First-principles data

crystal & system & theory & distance between the Al and F atoms that become bonded in the reaction [Å] & bond order (Mayer) of the Al–F bond formed on going from reactants to products \\
\hline
activated complex through which RuOF$_4$ and AlI$_3$ exchange ligands in the gas phase to form RuOF$_3$I and AlFI$_2$ & singlet channel, step 2 out of 2 & ωB97X-D3(BJ) & 1.76 & 0.70 \\
the product complex of the gas-phase ligand exchange NbHF4 + AlH3 → NbH2F3 + AlH2F & singlet & ωB97X-D3(BJ) & 1.65 & 1.09 \\
gas-phase HfH$_3$F···AlH$_3$ adduct formed prior to ligand exchange to HfH$_4$ and AlH$_2$F & spin singlet & ωB97X-D3(BJ) & 4.01 & 0.00 \\